Computed values

At the DFT-PBEsol level, Zn2BiSbN4 (Pmn21, orthorhombic) shows an electron effective mass of 0.73 m_e.

According to DFT-PBEsol, Hf incorporated on the Zr sublattice (Hf_Zr) in ZrTiVN3 (P3m1, trigonal) (1/4 substitution) (remark: doubtful: the cells may differ in a second way, such as a distortion that only some of them made, so their differences needn't come from the stated change) has a substitution energy of -0.16 eV.

According to DFT-PBEsol, the (100) surface of DyCu2Si2 (I4/mmm) (7.8 Å film) has a density of states within about 0.2 eV of the Fermi energy of 1.679 states/eV per atom, a spin polarization around the Fermi energy of -75.51 % and a maximum atom-resolved spin moment of 4.741 μB.

At the PBEsol+DMFT level, the (10-11) surface plane of Zr6Fe7 (R-3m, rhombohedral) (4.2 Å slab) shows a calculated electronic band gap of 0.00 eV.

According to PET-OMAD-S (machine-learned potential), C incorporated on the B sublattice (C_B) in BaIr2BP (I4mm, tetragonal) (1/5 substitution) has a substitution energy of 1.90 eV.

At the DFT-PBEsol level, Sc incorporated on the Zr sublattice (Sc_Zr) (next to 6 S) in Hf3Zr2S6Se4 (P3m1, trigonal) (1/6 substitution) (remark: doubtful: it includes the strain energy of another functional's geometry) shows a substitution energy of 0.43 eV.

According to DFT-PBEsol, a (110) film of MgTiZn2 (about 9 Å thick) has an a-axis lattice constant of 4.453 Å, a b of 6.298 Å, an average distance from each atom to its closest neighbor of 2.665 Å and a thickness excluding van der Waals radii of 7.187 Å.

When GaP0.8As0.2 (alloy, F-43m) is measured, the smallest direct gap is 2.44 eV (polycrystal, 1e+17 carriers per cm³, 300 K, electroreflectance). According to hybrid DFT (HSE06), the (100) surface of Ga5P4As (I-4m2) (5.8 Å film) has a calculated direct band gap of 1.390 eV.

According to DFT-PBEsol, infinite-layer barium cuprate has a second-order elastic constant C33 of 174.6 GPa, a second-order elastic constant C44 of 54.37 GPa, a VRH Poisson's ratio of 0.271, a vL (polycrystal) of 5.435 km/s, a vt (polycrystal) of 3.046 km/s and an elastic-constant Debye temperature TD of 412.0 K.

At the DFT (r2SCAN) level, the (110) surface plane of CsCaBr3 (caesium calcium bromide) (Cmcm, orthorhombic) (12.4 Å slab) shows a surface energy γ of 0.26 J/m2.

According to DFT-PBEsol, a neutral vacant Sn site (Va_Sn) in Cr2Ni9Sn (P4/mmm, tetragonal) (calculated in a cell of 48 atoms) has a density of states within about 0.4 eV of the Fermi energy of 1.214 states/eV per atom, a spin polarization around the Fermi energy of 47.36 %, a M_tot per cell of 13.22 μB and a maximum atom-resolved spin moment of 1.874 μB.

According to DFT (LDA), a neutral Sc vacancy in Sc3ZnO (Pm-3m) (40-atom cell) has a density of states within about 0.4 eV of the Fermi energy of 0.600 states/eV per atom.

At the DFT-PBEsol level, the (100) surface of In4AlP4Sb (I-4m2) (6.3 Å film) shows a surface energy γ of 0.69 J/m2.

At the DFT (r2SCAN) level, Ge substituting for O (site 2 of 2) in ramsdellite TiO2 (Pnma) (1 in 16) shows a M_tot per cell of 2 μB and a maximum atom-resolved spin moment of 0.334 μB.

At the BEEF-vdW level, Sb incorporated on the Hg sublattice (Sb_Hg) (site 5 of 7) in Hg7Se2Te5 (P1, triclinic) (1/14 substitution) (remark: doubtful: it includes the strain energy of another functional's geometry) shows a substitution energy of 0.65 eV.

At the DFT (r2SCAN) level, the (100) surface plane of NbW8 (I4/mmm, tetragonal) (9.5 Å slab) shows a WF of 4.35 eV.

At the hybrid DFT (HSE06) level, P incorporated on the O sublattice (P_O) (next to 3 Al and 1 Mg) in Mg2GaAl3O8 (R3m, rhombohedral) (1/32 substitution) (remark: doubtful) shows a calculated max. energy gap near EF of 1.734 eV.

At the hybrid DFT (HSE06) level, WMn2Ga (P4/mmm, tetragonal) shows a calculated electronic band gap of 0.00 eV.

At the hybrid DFT (HSE06) level, a neutral Zn-on-Cd antisite defect (Zn_Cd) in CdZn3S2Se2 (Pm, monoclinic) (relative to the pure elements, supercell of 32 atoms) shows a ΔEf of -0.27 eV.

At the hybrid DFT (HSE06) level, BaAuCu (P-6m2, hexagonal) (remark: doubtful) shows a density of states within about 0.4 eV of the Fermi energy of 0.325 states/eV per atom.

At the DFT (r2SCAN) level, HgGa2S2Se2 (C2) shows an a-axis lattice constant of 7.962 Å, a b of 10.53 Å and a c-axis length of 5.654 Å.

At the DFT-PBEsol level, Ag incorporated on the Ir sublattice (Ag_Ir) in TiIrCo6 (P4/mmm, tetragonal) (1/4 substitution) shows a density of states within about 0.4 eV of the Fermi energy of 1.452 states/eV per atom, a spin polarization around the Fermi energy of -15.82 %, a M_tot per cell of 20.59 μB and a maximum atom-resolved spin moment of 1.017 μB.

At the DFT-PBEsol level, a neutral vacant In site (Va_In) (site 6 of 7) in In7NP3As3 (Imm2, orthorhombic) (calculated in a cell of 28 atoms) (remark: doubtful: the moment doesn't fit the electron count, so bands are partly filled on this k-mesh) shows a M_tot per cell of 1.646 μB and a maximum atom-resolved spin moment of 0.593 μB.

According to DFT-PBEsol, a neutral B interstitial in CaCu6As2 (P4/mmm) (36-atom cell, from the pure elements) has a ΔEf of 1.61 eV.

At the PBEsol+DMFT level, MgIrRhAl (F-43m) shows a largest screened d-shell local moment in the paramagnetic phase of 0.031 μB, a largest instantaneous d-shell magnetic moment of 1.076 μB and an effective mass enhancement of 1.039.

According to PET-MAD-S 1.6 (machine-learned potential), a neutral Ti-on-Au antisite defect (Ti_Au) in Ti3AuAl2 (P4/mmm, tetragonal) (relative to the pure elements, supercell of 24 atoms) has a ΔEf of 0.70 eV.

At the EV93 level, the (010) surface plane of Ba2PdPH (P21/m, monoclinic) (4.4 Å slab) shows an E_vac − E_VBM of 2.44 eV.

According to DFT (r2SCAN), P incorporated on the O sublattice (P_O) in 3R-silver aluminum oxide (1/26 substitution) has an a-axis lattice constant of 2.897 Å, a c-axis length of 18.70 Å, an avg. dopant–NN distance (4 neighbors) of 2.336 Å and a change in average atomic volume of 2.941 %.

At the WC level, Au incorporated on the Co sublattice (Au_Co) in PtCoO2 delafossite (1/7 substitution) shows a density of states within about 0.4 eV of the Fermi energy of 0.427 states/eV per atom, a M_tot per cell of 0.004 μB and a maximum atom-resolved spin moment of 0.002 μB.

According to GAM, the (11-20) surface plane of ZnReF6 (R-3, rhombohedral) (12.9 Å slab) has an E_vac − E_VBM of 6.07 eV.

At the r2SCAN+D3(BJ)-ATM level, RbK5P2 (P3m1, trigonal) shows a volume of 34.9 Å3/atom.

According to DFT (r2SCAN), Cl incorporated on the Te sublattice (Cl_Te) (site 3 of 3) in Ag2AlTe3 (Cc, monoclinic) (1/18 substitution) has a density of states within about 0.4 eV of the Fermi energy of 0.441 states/eV per atom.